Within HSE06 hybrid DFT, Pb16MgZn3Ti4Nb8O48 (space group Cm) is found to have a calculated band-gap energy of 3.09 eV.